{"compound": "LaCmBr6", "space_group": "P-6", "method": "r²SCAN", "remark": "doubtful: it includes the strain energy of another functional's geometry", "E_f [eV atom⁻¹]": -2.31}
{"compound": "Pd2AlCu", "space_group": "Pmma", "system": "superlattice with 4/4 periodicity", "method": "r²SCAN", "E_f [eV atom⁻¹]": -0.56}
{"compound": "CaIrO3-type MgGeO3", "experiment": "MgGeO3 (phase not stated): formation enthalpy -1208.3 kJ/mol (298 K)", "method": "r²SCAN", "E_f [eV atom⁻¹]": -2.26}
{"compound": "Cs2MnCdBr6", "space_group": "P-3m1", "system": "superlattice with 1/1 periodicity", "method": "PET-OMat-S (machine-learned potential)", "E_f [eV atom⁻¹]": -1.40}